Calculated properties

| Formula | Symmetry | System | Method | Remark | Result |
|---|---|---|---|---|---|
| hexagonal CsLiSO4 | #173 | neutral vacant oxygen site (5-fold site), 28-atom simulation cell, with respect to the elemental phases | r2SCAN+D3(BJ) | doubtful: it includes the strain energy of another functional's geometry | formation energy E_f 3.4 eV |
| trigonal In3PSb2(11-20) surface | #156 | 8.9 Å thick film | PBEsol | - | ionization energy 4.8 eV |
| Mn2Sb | P4/nmm | (100) surface, 3.9 Å film | LDA | not the ground state | electronic density of states near the Fermi level (within about 0.2 eV) 0.966 states/eV per atom; DOS spin polarization near E_F -41.14 %; highest spin moment of any atom 3.439 μ_B |
| rhombohedral ordered In0.2Al0.8P(11-20) surface | #160 | 3.9 Å thick film | PBE+D3(BJ) | - | ionization energy 6.2 eV |
| rhombohedral cobalt nickel silicide CoNiSi4 | #166 | arsenic at the silicon position (4-fold site), substituted fraction x = 1/16 | PBE | doubtful: it includes the strain energy of another functional's geometry | energy of substitution 1.1 eV |
| monoclinic ordered Ge0.5Si0.5O2 | #14 | neutral vacant silicon site, 36-atom simulation cell, with respect to the elemental phases | PBEsol | - | formation energy E_f 14.7 eV |
| Hf | - | slab model of the (10-10) surface, ~11 Å thick, outermost Hf replaced by Zr | r2SCAN+rVV10 | - | E_vac − E_F 3.8 eV |
| rhombohedral ordered In1.5Al0.5O3 | #146 | neutral vacant indium site (site 3 of 3), periodic cell with 40 atoms | PBEsol | - | total magnetic moment per cell 2.999 μ_B; highest spin moment of any atom 0.363 μ_B |
| CoCu2 | Fm-3m | (110) surface, 3.9 Å film | PBE | - | average distance from each atom to its closest neighbor 2.395 angstrom; geometric slab thickness excluding atomic radii 2.340 angstrom; minimum distance between any two atoms 2.395 angstrom |
| SnSi5C6 | P3m1 | - | GFN1-xTB (tight binding) | - | Hill shear modulus 125.5 GPa; E_VRH 311.6 GPa; second-order elastic constant C11 408.7 GPa; second-order elastic constant C12 118.5 GPa |
| cubic calcium magnesium fluoride CaMg3F8 | #221 | - | MACE-MPA-0 (machine-learned potential) | - | mean atomic volume 11 A^3/atom |
| orthorhombic Fe-Co compound Fe5Co(010) surface | #65 | 6.0 Å thick film | PBE | - | magnetic moment 2.5 μB per atom |